Ra2Cu2PuS5 [C2/m] by r2SCAN+rVV10 -> opposite-spin valence band edge below the VBM 0.09 eV, energy of the other spin channel's band edge above the conduction band minimum 1.17 eV